Compound & Space group & Theory & Result \\
\hline
C14H12N4 & P-1, #2 & r2SCAN+rVV10 shifted to the HSE06 gap & 589 nm refractive index along an indicatrix axis inclined at 26° to a 1.67; refractive index at 589 nm for light polarized at 33° to b 1.97; n at 589 nm along the indicatrix axis 26° from the crystallographic c axis 2.04 \\
CsHgMoCl6 & P312, #149 & r2SCAN+U+rVV10 shifted to the HSE06 gap & ordinary-ray index of refraction at a wavelength of 589 nm 1.91; real part of the refractive index for E ∥ c at 589 nm 1.84 \\
RbTlBe2F8 & C2/m, #12 & r2SCAN shifted to the HSE06 gap & refractive index n_b at 589 nm 1.43; n_a(589 nm) 1.43; index of refraction at 589 nm for light polarized perpendicular to the ab-plane 1.45 \\
Mg2CdPuO6 & R3, #146 & r2SCAN shifted to the HSE06 gap & ordinary-ray index of refraction at a wavelength of 589 nm 2.22; real part of the refractive index for E ∥ c at 589 nm 2.17 \\